Au2Ga2SSe3 in C2, monoclinic
functional: optPBE-vdW
remark: doubtful: this method may have relaxed the cell to another structure than the given one
hole mass (harmonic mean over directions): 0.576 m_e

Pb2InTaO6 in P4/mmm, tetragonal
functional: DFT-HSE06
volume: 13.8 Å³ per atom

Fr4ZnSb2 in R-3m, rhombohedral
functional: DFT-HSE06
remark: without LO-TO splitting
highest zone-center phonon frequency: 270 cm⁻¹

Hf3SnO8 in P2, monoclinic
functional: DFT-HSE06
calculated band gap: 5.51 eV

TiAg2In4 in P4/mmm, tetragonal
functional: r²SCAN+rVV10
formation energy: -0.10 eV per atom

VAg3 in Pm-3m, cubic, cell parameters taken from VPd3
functional: DFT-PBEsol
lowest optical phonon at the zone centre (negative if imaginary): 158.2 cm⁻¹

InGa3Al4As8 in R3m
functional: DFT-HSE06
mean electron effective mass: 0.09 electron masses

Mg4PdCu in I422
functional: BEEF-vdW
volume: 19.0 Å³ per atom

PbSnTe2 in R3m, rhombohedral, uniaxial strain ε = +2.4% along [1-100]
functional: HISS
calculated smallest direct gap: 1.496 eV
energy relative to the unstrained cell: 2.385 meV/atom
uniaxial stress, positive in tension: 0.908 GPa

CoNiZn2 in P4/mmm, tetragonal
functional: DFT-HSE06
lowest optical phonon at the zone centre (negative if imaginary): 147.7 cm⁻¹

alpha-GeTe in R3m
functional: DFT-HSE06
calculated band gap: 0.75 eV
measured: optical gap = 0.8 eV (crystalline, approximate absorption edge, probably Burstein-shifted above the true gap)

Sc4SSe5 in C2/m, monoclinic
functional: DFT-PBEsol
volume: 22.7 Å³ per atom

MgCd2Zn2Te5 in Imm2, orthorhombic
functional: PET-OMat-S (machine-learned potential)
shear modulus (Hill average): 15.81 GPa
Young's modulus (Hill average): 41.56 GPa
Poisson's ratio (Hill average): 0.315
longitudinal speed of sound in a polycrystal: 3.386 km/s
transverse speed of sound in a polycrystal: 1.761 km/s
elastic Debye temperature: 182.6 K

HfZrSn2Se4Te4 in C2/m
functional: rVV10
bulk modulus: 32 GPa

GaScAl2N4 in Cm, monoclinic
functional: AM05
remark: doubtful: it includes the strain energy of another functional's geometry
energy of mixing from GaAl3N4 and GaSc3N4 in the C2/m structure: 38.45 meV/atom

BeZn2Ge3As6 in C2, monoclinic
functional: SevenNet-0 (machine-learned potential)
remark: without LO-TO splitting
highest zone-center phonon frequency: 425 cm⁻¹

GeSbTe3 in R3m, rhombohedral, ε = -2.4% along [1-100], all other strain components zero
functional: rVV10
lowest optical phonon at the zone centre (negative if imaginary): 39.80 cm⁻¹

RbNaCd2P2 in P4mm, tetragonal
functional: r²SCAN+D4
remark: without LO-TO splitting
highest zone-center phonon frequency: 261 cm⁻¹

NaGeP in R3m
functional: vdW-DF
hole mass (harmonic mean over directions): 0.376 m_e
shear modulus (Hill average): 23.55 GPa
Young's modulus (Hill average): 57.61 GPa
elastic constant C11: 84.81 GPa
elastic constant C12: 13.14 GPa

Bi2SiO5 in Cmc21
functional: DFT-r2SCAN
static dielectric constant: 34.6
measured: static permittivity = 30 (orthorhombic)

Na4Au2PSb in Amm2, orthorhombic
functional: DFT-PBEsol
remark: without LO-TO splitting
highest zone-center phonon frequency: 320 cm⁻¹

Cd4SSe2Te in I-42m, tetragonal
functional: DFT-PBEsol
remark: without LO-TO splitting
highest zone-center phonon frequency: 265 cm⁻¹

ZnV2Ga4 in I4/mmm, tetragonal
functional: DFT-PBEsol
remark: doubtful: the cell is unstable against strain in DFT
elastic constant C11: 86.97 GPa
elastic constant C12: 157.4 GPa
elastic constant C13: 72.78 GPa
elastic constant C33: 220.2 GPa
elastic constant C44: 63.28 GPa

Mo3Al2Si4 in C2, monoclinic
functional: DFT-r2SCAN
resistivity at 300 K: 56.2 μΩ cm